First-principles data

crystal, case, theory, remark, result
a shorted capacitor of polar (Pca21) Hf0.5Zr0.5O2 (001) between Nb(110) electrodes, "8 cation planes thick, ordered alloy, bcc Nb strained to fit the film, abrupt single-domain model, polarization counted from cubic fluorite", RPBE on r²SCAN+rVV10 geometries, the same calculation in r2SCAN+rVV10 missed its lab check; includes any change in the interface's bonding, change in the interfacial barrier EC − EF on ferroelectric switching (P away from minus toward the electrode) 0.02 eV
shorted metal-ferroelectric-metal structure of Pca2_1 Hf0.5Zr0.5O2(001) with O-terminated RuO2(100) as top and bottom electrodes, "8 cation planes thick, ordered alloy, rutile RuO2 strained to fit the film, abrupt single-domain model, polarization counted from cubic fluorite, with 1/2 N added for each outermost cation at its top interface, at the top electrode", PBEsol on r²SCAN+rVV10 geometries, the same calculation in r2SCAN+rVV10 missed its lab check; sensitive to spin; includes any change in the interface's bonding, change in the interfacial barrier EC − EF on ferroelectric switching (P away from minus toward the electrode) 0.02 eV
ferroelectric o-phase (Pca21) Hf0.5Zr0.5O2 (001) layer between two grounded Mo (110) contacts, "8 cation planes thick, ordered alloy, bcc Mo strained to fit the film, abrupt single-domain model, polarization counted from cubic fluorite, with Ru in place of the metal of the electrode's first plane at its top interface, at the top electrode", PBEsol with a finer k-mesh on r²SCAN+rVV10 geometries, the same calculation in r2SCAN+rVV10 missed its lab check; an electrode reconstructed; includes any change in the interface's bonding, change in the interfacial barrier EC − EF on ferroelectric switching (P away from minus toward the electrode) -0.70 eV
shorted metal-ferroelectric-metal structure of Pca2_1 Hf0.5Zr0.5O2(001) with Ta-terminated TaN(111) as top and bottom electrodes, "8 cation planes thick, ordered alloy, rock-salt TaN strained to fit the film, abrupt single-domain model, polarization counted from cubic fluorite, with 1/2 O removed and 1/2 N added for each outermost cation at its top interface, at the bottom electrode", PBEsol with a finer k-mesh on r²SCAN+rVV10 geometries, "the same calculation in r2SCAN+rVV10 missed its lab check; an electrode reconstructed; a band edge is near the Fermi level in r2SCAN+rVV10, so carriers may spill into the film; electrons in the film probably pin an interface's barrier; includes any change in the interface's bonding", change in the interfacial barrier EC − EF on ferroelectric switching (P away from minus toward the electrode) -0.83 eV
a shorted capacitor of wurtzite Ga0.67Sc0.33N (0001) between C-ended TaC(111) electrodes, "8 cation planes thick, ordered alloy with zigzag chains of the rarer cation, rock-salt TaC strained to fit the film, abrupt single-domain model", RPBE on r²SCAN+rVV10 geometries, the same calculation in r2SCAN+rVV10 missed its lab check; includes any change in the interface's bonding, change in the interfacial barrier EC − EF on ferroelectric switching (P away from minus toward the electrode) -0.30 eV
a shorted capacitor of polar (Pca21) Hf0.5Zr0.5O2 (001) between RuAl(110) electrodes, "8 cation planes thick, ordered alloy, CsCl-type RuAl strained to fit the film, abrupt single-domain model, polarization counted from cubic fluorite, with 1/2 O added and 1/2 H added for each outermost cation at its top interface, at the top electrode", spin-polarized r²SCAN+rVV10 on geometries relaxed without spin, the same calculation in r2SCAN+rVV10 missed its lab check; includes any change in the interface's bonding, change in the interfacial barrier EC − EF on ferroelectric switching (P away from minus toward the electrode) -0.22 eV
a shorted capacitor of polar (Pca21) Hf0.5Zr0.5O2 (001) between Ti-ended TiN(111) electrodes, "8 cation planes thick, ordered alloy, rock-salt TiN strained to fit the film, abrupt single-domain model, polarization counted from cubic fluorite, with Nb in place of all the outermost cations and 1/2 O added for each outermost cation at its top interface, at the top electrode", r²SCAN+rVV10, this method missed its lab check; includes any change in the interface's bonding, change in the interfacial barrier EC − EF on ferroelectric switching (P away from minus toward the electrode) 0.30 eV; effective screening length λ_eff 0.027 angstrom
"short-circuited metal-insulator-metal stack (metal: W(111), insulator: wurtzite Al0.86B0.14N(0001))", "monodomain layer 8 cation planes thick, lower-fraction cation ordered into zigzag chains, abrupt junctions, bcc W strained to be commensurate with the layer", TASK on r²SCAN+rVV10 geometries, the same calculation in r2SCAN+rVV10 missed its lab check; includes any change in the interface's bonding, change in the interfacial barrier EC − EF on ferroelectric switching (P away from minus toward the electrode) 0.83 eV